Sr6In5Al in Cmmm, #65 was studied in r2SCAN, where its wavelength of the reflectance dip equals 570 nm and its reflectance R(λ_dip) equals 52 %.
Within r2SCAN, Hf2ZrNbO in P4/mmm, #123 is found to have a calculated energy band gap of 0.00 eV.
Within r2SCAN, Ag5ZnIn in P4/mmm, #123 is found to have an In 5p PDOS per atom integrated over occupied states of 2.6 and a barycentre of the filled part of the In 5p band referenced to the Fermi energy of -3.19 eV.
Within r2SCAN, Sc4Se2S in Cmmm is found to have a bulk modulus K of 78 GPa.